Formula & Symmetry & Functional & Fixed-lattice zero-point renormalisation (ZPR) of the bandgap [meV] & Vibrational correction to Eg at 300 K and fixed lattice constants [meV] \\
\hline
rock salt cesium hydride & - & PBEsol's harmonic phonons & -307 & -284 \\
CaGa2O6Si & C2, monoclinic & PBEsol's harmonic phonons & -562 & -732 \\
Li2ZnTeSe & R3m & PBEsol's harmonic phonons & -80 & -184 \\